a-SiO2 with OH coverage of 4.1 nm⁻², C atom (in a molecule with no bond to the surface; bonded to H, N and 2 C; one of 2 alike) of intact adsorbed SiH3(NiPr2), coverage 0.69 per nm²
functional: HSE06 ΔSCF on r2SCAN+rVV10 geometries
remark: not checked against measurements; one small patch, and a learned potential made the glass; the surface is metastable, as it has a lower form; at best metastable, as a reacted form is lower
core-level C 1s binding-energy shift (relative to C bonded to H, N and 2 C in gaseous SiH3(NiPr2)): 0.18 eV